Q: What does HSE06 hybrid DFT give for the Cd–Li complex (Cd_{Ga}–Li_{i}) in wurtzite gallium(III) nitride [P6_3mc, hexagonal] (in its lowest form at each charge) (remark: it may have changed its form; not checked against measurements)?
A: The CTL (+1/0) referenced to the valence band edge, +2% in-plane biaxial strain on (001) is 0.059 eV.

Task: estimate the HSE06 hybrid DFT result for the Ti–vacancy complex (TiSi–VSi) in 4H-carborundum [P6_3mc, hexagonal] (in its lowest form at each charge) (remark: it may have changed its form; not checked against measurements).
Answer: CTL (-2/-3) referenced to the valence band edge, +2% in-plane biaxial strain on (001) 2.494 eV